Simulation summary

- InGaZnO4 quenched into the amorphous state at 270 K ps⁻¹, Ga atom (bonded to 4 O at 1.80 to 1.89 Å) (the higher in coupling of 2 such), undefected host, quenched structure no. 5: r²SCAN with semicore states (remark: such values missed their lab check; a learned potential made the glass; the sign means little, as η is near 1) C_Q(⁷¹Ga) 18.6 MHz